the aqueous cleavage of the Si-N bond of Si(OH)3-NH2 (a cluster model of silicon nitride) by OH⁻, 2 further explicit waters, etchant at 1 mol/L, associative path
functional: PBE0-D3(BJ)/SMD//B3LYP-D4
remark: this method missed its lab check; ωB97M-V's Si-N barriers are far below those from measured etch rates
Gibbs free energy barrier at 25 °C (largest rise from the reactants or any preceding minimum): 51.2 kJ/mol
log₁₀(k_TST/s⁻¹) per bond (25 °C, [etchant] = 1 M): 3.8

Si-N bond breaking by aqueous N(CH3)4⁺/OH⁻ etchant in the Si nitride model cluster Si(NHSiH3)(NH2)2-NHSiH3, 1 M pre-complexed etchant, +3 explicit H2O, associative route, alternative to the lowest route found
functional: PBE0-D3(BJ)/SMD//B3LYP-D4
remark: this method missed its lab check; ωB97M-V's Si-N barriers are far below those from measured etch rates
Gibbs free energy barrier at 25 °C (largest rise from the reactants or any preceding minimum): 51.7 kJ/mol

Si-O bond rupture in SiH3-OH induced by OH⁻ in aqueous solution, explicit solvation by 3 further H2O, 1 mol dm⁻³ etchant, by an associative mechanism
functional: ωB97M-V/C-PCM//B3LYP-D4
remark: this method missed its lab check
Gibbs free energy barrier at 25 °C (largest rise from the reactants or any preceding minimum): 51.8 kJ/mol
log₁₀(k_TST/s⁻¹) per bond (25 °C, [etchant] = 1 M): 3.7

the aqueous cleavage of the Si-H bond of SiH2(GeH3)-H (a cluster model of SiGe) by acid hydrolysis with H3O⁺, 3 further explicit waters, etchant at 1 mol/L, direct path with no adduct
functional: ωB97M-V/C-PCM//B3LYP-D4
remark: this method missed its lab check; probably too high, as the hydronium must stay beside the bond
Gibbs free energy barrier at 25 °C (largest rise from the reactants or any preceding minimum): 131.3 kJ/mol
log₁₀(k_TST/s⁻¹) per bond (25 °C, [etchant] = 1 M): -10.2